First-principles data

At the r²SCAN molecular dynamics level, one impact of a neutral 5 eV Cl atom on reconstructed F-terminated amorphous SiO2 (incident along the normal, on a line that passes 0.56 Å from F 1.4 Å below the top and 0.92 Å from Si 2.3 Å below the top, slab at 0 K, depths below the host's highest atom, negative above it) (remark: the total energy wasn't well conserved; one trajectory, not a mean; a learned potential made the glass) shows a rise in potential energy 124.2 fs into the simulation of 3.34 eV, a rise in potential energy 166.2 fs into the simulation of 3.06 eV, a rise in potential energy 250.2 fs into the simulation of 2.30 eV, a rise in potential energy 280.2 fs into the simulation of 1.44 eV, a rise in potential energy 304.2 fs into the simulation of 1.35 eV and a rise in potential energy 352.2 fs into the simulation of 1.27 eV.

At the DFT-HSE06 level, substitutional N on an O site near the amorphous HfO2/amorphous InGaZn4O7 interface (2.9 Å into the amorphous InGaZn4O7 from interface 2, at a site bonded to 1 Ga + 3 Zn) (remark: one site in one model; the glass itself may hold the carrier; includes a wider rearrangement of the stack; not converged with the cell's size; its depth differs with its charge; this method missed its lab check) shows an Et − Ev (+3/-1), a-HfO2 of 2.22 eV and an EC − Et (+3/-1, a-HfO2) of 3.34 eV.

At the CCSD(T)//ωB97X-D3(BJ) level, the TiCl2(O2CH)⁺ + Cl + 2e⁻ channel in electron ionization of gaseous TiCl3(O2CH) (remark: not checked against measurements; some of this molecule's thresholds have a large triples correction) shows a thermochemical reaction threshold ΔE(0 K) of 11.56 eV.

At the HISS level, a Si dangling bond (backed by two O and one Si) with added OH near the interface of SiO2 on Si(001) (model 2) (0.9 Å into the amorphous SiO2 from interface 1) (remark: one site in one model; the defect moves or rebonds away from this site; the site was built around H, so may be tight; a lower structure may be missing; not checked against measurements) shows a ΔEb (positive if bound) relative to a free OH radical for EF = E_VBM(Si) of 3.52 eV, a binding energy (positive if bound) relative to a free OH radical, Fermi level at mid-gap of Si of 4.22 eV and an OH binding energy vs. the free radical, positive when bound, EF at the Si CBM of 4.92 eV.

At the DFT-HSE06 level, a defect pair of phosphorus replacing carbon and a carbon-site vacancy in 4H-SiC (on the quasi-cubic site of C and the quasi-cubic site of C, net spin 0 μB at charge +3 and 1 μB at charge +2) (remark: the pair isn't bound at some charges; such values missed their lab check) shows a spectral width of the emission at T = 0 K (e⁻ capture, initial q = +3) of 0.37 eV.

According to RPBE ΔSCF on r²SCAN+rVV10 geometries, a surface Pt atom (bonded to 2 H and 9 Pt; 0.1 Å above the adsorbate-free surface's top heavy atom; one of 2 alike) beside reacted SiH3(NiPr2) (split into C6H14NSi (on Pt) and 3 × H (on Pt)) on clean Pt(111) surface (coverage 0.94 per nm²) (remark: its lab check passed, but had no case like this; other products may be lower) has a Pt 4f7/2 binding energy (referenced to the Fermi level, calibrated to one measured line) of 70.99 eV and a Pt 4f7/2 chemical shift referenced to the substrate's own Pt 4f7/2 line of -0.08 eV.

According to PBE0-D3(BJ) on r²SCAN+rVV10 geometries, the reaction Zn-O + NH3 → Zn-NH2 + H-O of one molecule with one Zn-O bond in InGaZnO4 (amorphous) (at one 1.95 Å bond picked for a low transition state and for a low product, with the attacked Zn bonded to 4 O, and the leaving O to 2 Zn, 1 Ga and 1 In at angles of 90°, 104° and 157° to the bond) (remark: barely checked against measurements; a learned potential made the glass; other bonds change too; probably about 0.2 eV too low, to judge by coupled cluster on molecules; the search is unsure in glasses with a metal; the attacked bond doesn't fully break; a higher saddle may lie on the way) has a barrier height ΔE‡ relative to the infinitely separated molecule and glass of 0.05 eV.

According to DFT-r2SCAN, a defect pair of phosphorus replacing silicon and titanium replacing silicon in β-Si3N4 (charge +1) has an atoms-in-molecules (AIM) charge of one silicon atom 4.5 Å from the defect's center of 3.09 e.